VNiP (P-62m) by DFT (r2SCAN) -> volume per atom 12 Å³ per atom